{"formula": "Ba2LaNpO6", "sg": "P21/c", "xc": "r2SCAN", "Np–O nearest-neighbor distance [angstrom]": 2.14, "La–O nearest-neighbor distance [angstrom]": 2.40, "Ba–O nearest-neighbor distance [angstrom]": 2.67}
{"formula": "MnHfSnO6", "sg": "P42nm", "xc": "r2SCAN+U", "Mn–O nearest-neighbor distance [angstrom]": 1.91, "Sn–O nearest-neighbor distance [angstrom]": 2.06, "Hf–O nearest-neighbor distance [angstrom]": 2.07}
{"formula": "bradaczekite (NaCu₄As₃O₁₂)", "xc": "r2SCAN+U", "As–O nearest-neighbor distance [angstrom]": 1.68, "Cu–O nearest-neighbor distance [angstrom]": 1.91, "Na–O nearest-neighbor distance [angstrom]": 2.47}
{"formula": "Ti2Sn", "sg": "Pnma", "xc": "r2SCAN", "Ti–Sn nearest-neighbor distance [angstrom]": 2.85}